First-principles data

HSE06 gives an O vacancy with added F near the interface of Si4O5N2 on Si(001) (4.7 Å into the amorphous Si4O5N2 from interface 1) (remark: one site in one model; its depth differs with its charge; not checked against measurements) a F binding energy at fixed charge state q = 0 (free-atom reference, positive = bound) of 5.71 eV and a F detachment energy to a free atom (electron chemical potential at the Si conduction band bottom, positive if bound) of 5.71 eV.

HSE06 predicts that the Ca–C complex (Ca<sub>Al</sub>–C<sub>O</sub>) in corundum (Al<sub>2</sub>O<sub>3</sub>) (charge -1, spin 1, about C1 symmetry, nucleus: O with 4 Al at 1.85 to 1.97 Å, 2.66 Å from the atom with the most spin) has a net p-electron spin within the atom's projector augmented-wave sphere of 0.032 electrons.